Simulation summary

Compound  Symmetry  System  Theory  Result
orthorhombic Al1 Cs1 Hg2 Te4  I222  -  TM  electron effective mass 0.23 mₑ
monoclinic Fe1 La2 Mg1 O6  C2/m  at a pressure of 6 GPa  PBEsol+DMFT  computed band gap E_g 0.49 eV